First-principles data

Formula  Case  Method  Remark  Result
α-cristobalite SiO2(101) surface with 4.9 single silanol groups per nm²  C atom (in C5H15N2O3Sn; bonded to 3 H and O) of the adsorbed product of the step O-SnMe(NMe2)2* + O3 → O-Sn(NMe2)2(OOOMe)* (earlier: SnMe(NMe2)3 binds at O-H and loses NMe2 as HNMe2), coverage 0.61 per nm²  r2SCAN ΔSCF on r2SCAN+rVV10 geometries  its lab check passed, but had no case like this; the product may have lower forms  C 1s core-level binding energy (CLBE, from the surface's pre-adsorption vacuum level, aligned to one measured peak) 291.96 eV
fluorinated anatase TiO2(101), with 5.2 terminal F and 5.2 bridging F per nm²  C atom (bonded to 2 H, O and C) of intact adsorbed EtOH, coverage 0.86 per nm²  r2SCAN ΔSCF on r2SCAN+rVV10 geometries  its lab check passed, but had no case like this  C 1s core-level binding energy (CLBE, from the surface's pre-adsorption vacuum level, aligned to one measured peak) 292.86 eV
amorphous InGaZnO4 with 6.9 OH per nm²  C atom (in a molecule with no bond to the surface; bonded to O and Mo; one of 6 alike) of intact adsorbed Mo(CO)6, coverage 0.86 per nm²  HSE06 ΔSCF on r2SCAN+rVV10 geometries  its lab check passed, but had no case like this; one small patch, and a learned potential made the glass; the surface is metastable, as it has a lower form  C 1s core-level binding energy (CLBE, from the surface's pre-adsorption vacuum level, aligned to one measured peak) 292.62 eV
amorphous Si3N4 with 4.3 NH2 and 4.3 NH per nm²  C atom (in a molecule with no bond to the surface; bonded to H, O and 2 C) of intact adsorbed iPrOH, coverage 0.86 per nm²  PBEsol ΔSCF on r2SCAN+rVV10 geometries  its lab check passed, but had no case like this; one small patch, and a learned potential made the glass; the surface is metastable, as it has a lower form  C 1s core-level binding energy (CLBE, from the surface's pre-adsorption vacuum level, aligned to one measured peak) 290.78 eV
(-111)-oriented monoclinic HfO2 after surface hydroxylation (2.3 × 10¹⁴ terminal and 2.3 × 10¹⁴ bridging OH groups/cm²)  C atom (bonded to 3 H and O; C-O 1.43 Å; one of 3 alike) of intact adsorbed Ti(OMe)4, coverage 0.76 per nm²  r2SCAN ΔSCF on r2SCAN+rVV10 geometries  its lab check passed, but had no case like this; a bond of the surface opens  C 1s core-level binding energy (CLBE, from the surface's pre-adsorption vacuum level, aligned to one measured peak) 291.83 eV
(2×1)-reconstructed bare diamond(100) surface with unbuckled dimers  C atom (in CH3O; bonded to 3 H and O) of reacted MeOH (split into CH3O (on C) and H (on C)), coverage 0.99 per nm²  r2SCAN ΔSCF on r2SCAN+rVV10 geometries  other products may be lower  C 1s core-level binding energy (CLBE, from the surface's pre-adsorption vacuum level, aligned to one measured peak) 291.69 eV; ΔE_B(C 1s) relative to the substrate line 0.74 eV; initial-state term of ΔE_B(C 1s) relative to the substrate line -0.54 eV; final-state (screening) contribution to the C 1s binding energy shift from the substrate line 1.28 eV
bare Ir(111)  C atom (in C8H20N2Si; bonded to 3 H and C; one of 6 alike) of reacted SiH2(NHtBu)2 (split into C8H20N2Si (on Ir) and 2 × H (on Ir)), coverage 0.63 per nm²  r2SCAN ΔSCF on r2SCAN+rVV10 geometries  its lab check passed, but had no case like this; other products may be lower; the hole is probably overscreened in this small cell; a charge-transfer final state, so the main line may lie higher  C 1s binding energy (referenced to the Fermi level, calibrated to one measured line) 284.69 eV
adsorbate-free cubic-phase TaN(100) with structural distortion  C atom (bonded to 2 H and 2 C; 2.7 Å above the adsorbate-free surface's top heavy atom) of intact adsorbed Ru(EtCp)2, coverage 0.65 per nm²  PBEsol ΔSCF on r2SCAN+rVV10 geometries  its lab check passed, but had no case like this; the thin slab distorts; the surface is metastable, as it has a lower form; a lower magnetic state wasn't used; partly dissociated, with a bond stretched by over 18%; the slab is probably too thin, so it may be 0.4 eV off; a bond of the surface opens  C 1s binding energy (referenced to the Fermi level, calibrated to one measured line) 285.48 eV
bare W(110)  C atom (bonded to H, 2 C and Ru, and to W of the surface) of intact adsorbed Ru(EtCp)2, coverage 0.88 per nm²  r2SCAN ΔSCF on r2SCAN+rVV10 geometries  its lab check passed, but had no case like this; partly dissociated, with a bond stretched by over 18%  C 1s binding energy (referenced to the Fermi level, calibrated to one measured line) 284.17 eV
bare monoclinic ZrO2(-111)  C atom (bonded to 2 H, C and Ga; C-C 1.53 Å, C-Ga 1.99 Å) of intact adsorbed GaEt3, coverage 0.75 per nm²  PBEsol ΔSCF on r2SCAN+rVV10 geometries  its lab check passed, but had no case like this  C 1s core-level binding energy (CLBE, from the surface's pre-adsorption vacuum level, aligned to one measured peak) 288.34 eV
adsorbate-free Ge(100) with buckled Ge-Ge dimers in a p(2×2) arrangement  C atom (bonded to H, 2 C and Mg; C-C 1.37 to 1.45 Å, C-Mg 2.52 Å; one of 2 alike) of intact adsorbed MgCp2, coverage 0.78 per nm²  HSE06 ΔSCF on r2SCAN+rVV10 geometries  its lab check passed, but had no case like this; partly dissociated, with a bond stretched by over 18%; less sure, as electrons probably drifted into a level that the hole pulls down  C 1s core-level binding energy (CLBE, from the surface's pre-adsorption vacuum level, aligned to one measured peak) 289.22 eV
bare a-Al2O3  C atom (in C5H7O2; bonded to H and 2 C) of reacted acetylacetone (enol) (split into C5H7O2 (on Al) and H (on O)), coverage 0.90 per nm²  HSE06 ΔSCF on r2SCAN+rVV10 geometries  one small patch, and a learned potential made the glass; other products may be lower  C 1s core-level binding energy (CLBE, from the surface's pre-adsorption vacuum level, aligned to one measured peak) 290.59 eV
pristine Cu2O(111)  C atom (bonded to H and 2 C; one of 3 alike) of intact adsorbed pyridine, coverage 0.81 per nm²  HSE06 ΔSCF on r2SCAN+rVV10 geometries  its lab check passed, but had no case like this; another termination may be more stable; the surface is metastable, as it has a lower form; includes a rearrangement of the slab; less sure, as electrons probably drifted into a level that the hole pulls down  C 1s core-level binding energy (CLBE, from the surface's pre-adsorption vacuum level, aligned to one measured peak) 290.98 eV
OH/H-terminated Si(100)-(2×1) (one of each per dimer, all OH on the same side of the dimer row)  C atom (in a molecule with no bond to the surface; bonded to 3 H and Si; one of 3 alike) of intact adsorbed SiMe3(OMe), coverage 0.85 per nm²  HSE06 ΔSCF on r2SCAN+rVV10 geometries  its lab check passed, but had no case like this; the surface is metastable, as it has a lower form  C 1s core-level binding energy (CLBE, from the surface's pre-adsorption vacuum level, aligned to one measured peak) 289.51 eV
pristine TiN(100)  C atom (bonded to 3 H and Al) of intact adsorbed AlMeCl2, coverage 0.86 per nm²  r2SCAN ΔSCF on r2SCAN+rVV10 geometries  its lab check passed, but had no case like this  C 1s binding energy (referenced to the Fermi level, calibrated to one measured line) 284.58 eV
pristine Cu(111)  C atom (in CH2; bonded to 2 H, and to 3 Cu of the surface) of the adsorbed product of the step Me* → CH2* + H* (earlier: Me is adsorbed alone), coverage 1.14 per nm²  r2SCAN ΔSCF on r2SCAN+rVV10 geometries  the product may have lower forms  C 1s binding energy (referenced to the Fermi level, calibrated to one measured line) 282.56 eV